{"formula": "CrMoO6", "sg": "Pm", "case": "lattice fixed to that of WMoO6", "xc": "rVV10", "remark": "doubtful", "average nearest-neighbor distance [Å]": 1.739, "average nearest-neighbor distance at the 5-coordinate Cr site [Å]": 1.879}
{"formula": "NbSbCl", "sg": "R3m", "xc": "PBE+D3(BJ)", "length of lattice vector a [Å]": 3.168, "c [Å]": 23.06, "volumetric mass density [g/cm^3]": 6.217, "average nearest-neighbor distance [Å]": 2.661}